Calculated properties

ordered Ge₀.₅Si₂.₅N₄ (I4̄), ε_biax = +0.8% in the (001) plane / GGA-PBE / energy relative to the unstrained cell 1.322 meV/atom / mean in-plane stress, positive in tension 2.761 GPa
MgTiGeO5 (Amm2), +1.2% biaxial strain in the (010) plane / SevenNet-l3i5 (machine-learned potential) / energy relative to the unstrained cell 2.078 meV/atom / mean in-plane stress, positive in tension 2.364 GPa
half-Heusler SnAuSc, +3% uniaxial deformation along [001] / GGA-PBE / energy relative to the unstrained cell 5.196 meV/atom / uniaxial stress, positive in tension 2.385 GPa
ordered PbS₀.₅Se₀.₅ (P2₁/m), +2.4% uniaxial deformation along [001] / MACE-MPA-0 (machine-learned potential) / energy relative to the unstrained cell 2.111 meV/atom / uniaxial stress, positive in tension 1.008 GPa
ScLaB₂O₆ (R3̄), +1.5% uniaxial deformation along [112̄0] / MACE-MPA-0 (machine-learned potential) / energy relative to the unstrained cell 1.228 meV/atom / uniaxial stress, positive in tension 2.241 GPa
cubic boron phosphide, ε_biax = +3% in the (001) plane / DFT-LDA / energy relative to the unstrained cell 24.24 meV/atom / mean in-plane stress, positive in tension 10.92 GPa
Sn3Ge5 (P3m1), +2.25% uniaxial strain along [11-20], other dimensions held / GFN1-xTB (tight binding) / energy relative to the unstrained cell 3.077 meV/atom / uniaxial stress, positive in tension 1.588 GPa
In6SbAs2P3 (P31m), +2% biaxial strain in the (0001) plane / GGA-PBE / energy relative to the unstrained cell 7.621 meV/atom / mean in-plane stress, positive in tension 2.036 GPa
Ga2CS (P3m1), +3.6% biaxial strain in the (10-10) plane / PET-MAD-S 1.6 (machine-learned potential) / energy relative to the unstrained cell 23.34 meV/atom / mean in-plane stress, positive in tension 5.858 GPa
Sn₂CdAu (P6̄m2), -2.4% uniaxial deformation along [112̄0] / SevenNet-l3i5 (machine-learned potential) / energy relative to the unstrained cell 0.746 meV/atom / uniaxial stress, positive in tension -0.394 GPa
In2AlP2Sb (Imm2), +2% uniaxial strain along [001] / GGA-PBEsol / energy relative to the unstrained cell 1.847 meV/atom / uniaxial stress, positive in tension 1.147 GPa
Ni₄CoSi₁₀ (I4/m), ε_biax = +2% in the (001) plane / MACE-MPA-0 (machine-learned potential) / energy relative to the unstrained cell 5.929 meV/atom / mean in-plane stress, positive in tension 3.535 GPa